First-principles data

When Mo in place of one Ir atom 2.3 Å below the Al/Ir-terminated IrAl(110) surface is calculated with r2SCAN+rVV10 on rescaled rev-vdW-DF2 geometries (remark: the same calculation in rev-vdW-DF2 missed its lab check on pure metals), the Mo_Ir defect formation energy with chemical potentials from solid Mo and solid Ir is 2.59 eV and the ΔE_seg (this site minus the equivalent site at 4.4 Å depth) is 0.20 eV.
When an O atom (in a molecule with no bond to the surface; bonded to H and C; donating an H bond to O) of intact adsorbed CF3COOH on amorphous SiO2 with 4.1 Si-CH3 per nm² (coverage 0.69 per nm²) is calculated with PBEsol ΔSCF on r2SCAN+rVV10 geometries (remark: its lab check passed, but had no case like this; one small patch, and a learned potential made the glass), the BE(O 1s) relative to E_vac of the surface prior to adsorption (single-line experimental calibration) is 539.13 eV and the ΔE_B(O 1s) relative to the substrate line is 1.82 eV.
When Ge on Al's site in wurtzite AlN (space group P63mc) (charge -1) is calculated with r2SCAN (remark: such values missed their lab check), the average change in nitrogen 1s binding energy from its perfect-crystal value for 3 atoms 2.0 Å from the defect center (initial-state approximation) is -0.32 eV, the N 1s XPS binding energy shift from the pristine host (initial-state approximation, one atom 2.7 Å away from the defect center) is -1.92 eV, the average change in nitrogen 1s binding energy from its perfect-crystal value for 2 atoms 4.8 Å from the defect center (initial-state approximation) is -0.96 eV and the N 1s XPS binding energy shift from the pristine host (initial-state approximation, one atom 4.9 Å away from the defect center) is -0.96 eV.
We ran r2SCAN + a Boltzmann size-effect model on L12 PdCu3 (space group Pm-3m) (monocrystalline, zero surface specularity, mean over crystallographic orientations) (remark: not checked against measurements; its bulk resistivity comes from a calculation that missed its lab check) and found that its square-wire resistivity at 295 K and 5 nm linewidth is 19.0 μΩ·cm, its square-wire resistivity at 295 K and 10 nm linewidth is 11.0 μΩ·cm, its square-wire resistivity at 295 K and 20 nm linewidth is 6.85 μΩ·cm and its square-wire resistivity at 295 K and 50 nm linewidth is 4.32 μΩ·cm.
When an In atom (bonded to 5 O; 3.65 Å from the defect) at an O vacancy holding one H (charge -1; as H on metal; the missing O was bonded to 1 Ga and 2 Zn; nearest metals Ga at 1.5 Å, Zn at 1.7 Å, Zn at 1.8 Å, Zn at 2.7 Å and Ga at 3.3 Å) in a-In–Ga–Zn–O with cation ratio In:Ga:Zn = 1:3:6 is calculated with r2SCAN (remark: not checked against measurements; a learned potential made the glass; metals trap two of the electrons, and in HSE06 such forms are almost never as stable as charge +1; without the cell's charged background, about 0.2 eV higher per unit of positive charge; with the core hole its sign may differ), the initial-state In 1s core-level shift (CLS) from the mean In binding energy in the defect-free film is 0.03 eV and the In 1s binding energy shift without final-state effects, relative to the same atom in the absence of the defect is -0.19 eV.
When wurtzite Al0.75Sc0.25N with Y on 16.7% of the cation sites ((0001) film at +2% biaxial strain, one quasi-random Al28Sc12Y8N48 cell) is calculated with LDA (remark: the same calculation in r2SCAN+rVV10 missed its lab check), the ordinary component of the high-frequency dielectric tensor, E ⊥ c is 5.74 and the optical dielectric constant along the c-axis is 6.04.
When gaseous CoF(CO) (name: carbonylfluorocobalt) is calculated with ωB97M-V//ωB97X-D3(BJ), the energy change of the cation on relaxation from the neutral geometry is -0.61 eV.
We ran r2SCAN+rVV10 on atomic H adsorbed on Co(0001), with a full layer of H in fcc hollows (coverage 1.19 per nm²) and found that its minimum H-Co distance between adsorbate H and surface Co is 1.72 Å.